formula & system & functional & theoretical band gap [eV] \\
\hline
RhCo$_{2}$Pt & (100) film, around 7 Å in thickness & HISS & 0.00 \\
CaCl2 & (101) film, about 14 Å thick, with Br for the outermost Cl & HISS & 6.22 \\